First-principles data

bismuth-I | DFT (r2SCAN) (remark: doubtful) | mean density of states in a window of roughly ±0.4 eV centred on EF: 0.135 states/eV per atom
CuGa3Pd4Sr2 (P-4m2), Zn_Pd defect (site 1 of 3), 25% Zn | LAK | mean density of states in a window of roughly ±0.4 eV centred on EF: 0.426 states/eV per atom
BiLaY (I4/mmm), Sr_La defect, 1 in 10 | DFT (r2SCAN) | mean density of states in a window of roughly ±0.4 eV centred on EF: 0.891 states/eV per atom
NiAs-type CuSn | r2SCAN+SOC | mean density of states in a window of roughly ±0.4 eV centred on EF: 0.318 states/eV per atom
O5Ti4 (I4/m), Cd_Ti defect, 6.25% Cd | GFN1-xTB (tight binding) | mean density of states in a window of roughly ±0.4 eV centred on EF: 1.787 states/eV per atom
CdI2-type vanadium ditelluride, Ta_V defect, 1 in 9 | HSE06+D3(BJ) | mean density of states in a window of roughly ±0.4 eV centred on EF: 0.305 states/eV per atom | spin polarisation in the vicinity of the Fermi level: 27.65 % | maximum site-projected spin moment: 1.894 μB
CoIrMo2 (P4/mmm), Ni_Co defect, 1 in 8 | BEEF-vdW | mean density of states in a window of roughly ±0.4 eV centred on EF: 0.812 states/eV per atom
Hf2TaNb3N6 (P3m1), neutral N vacancy (site 3 of 6), 48-atom cell | DFT (PBEsol) | mean density of states in a window of roughly ±0.4 eV centred on EF: 0.295 states/eV per atom
IrO7Y3 (Cmcm) | DFT (PBEsol) | mean density of states in a window of roughly ±0.4 eV centred on EF: 0.393 states/eV per atom | spin polarisation in the vicinity of the Fermi level: -31.87 % | maximum site-projected spin moment: 0.796 μB
IrLaRhSb2 (P4/nmm) | hybrid DFT (HSE06) | mean density of states in a window of roughly ±0.4 eV centred on EF: 0.501 states/eV per atom
AuSn3Te4 (R3m) | hybrid DFT (HSE06) | mean density of states in a window of roughly ±0.4 eV centred on EF: 0.332 states/eV per atom
CuFePt (Imm2), neutral V_Pt defect, 27-atom cell | SOGGA | mean density of states in a window of roughly ±0.4 eV centred on EF: 0.658 states/eV per atom | spin polarisation in the vicinity of the Fermi level: -48.84 % | total magnetic moment per cell: 29.73 μB | maximum site-projected spin moment: 2.998 μB
Ti4Fe5Al (P4/mmm), neutral Ti vacancy (14-fold site), 40-atom cell | DFT (PBEsol) | mean density of states in a window of roughly ±0.4 eV centred on EF: 0.743 states/eV per atom | spin polarisation in the vicinity of the Fermi level: -24.90 % | total magnetic moment per cell: 4.168 μB | maximum site-projected spin moment: 1.021 μB
Pd6ZnZr (P4/mmm), neutral V_Zr defect, 32-atom cell | optB88-vdW | mean density of states in a window of roughly ±0.4 eV centred on EF: 0.778 states/eV per atom
SrRh6GeAs3 (P-6m2), neutral As-on-Rh antisite (12-fold site), 33-atom cell | BEEF-vdW | mean density of states in a window of roughly ±0.4 eV centred on EF: 0.478 states/eV per atom
AlMn2Si (P4/mmm), neutral V_Al defect, 32-atom cell | DFT (PBEsol) | mean density of states in a window of roughly ±0.4 eV centred on EF: 0.816 states/eV per atom | spin polarisation in the vicinity of the Fermi level: -48.72 % | total magnetic moment per cell: 21.84 μB | maximum site-projected spin moment: 2.135 μB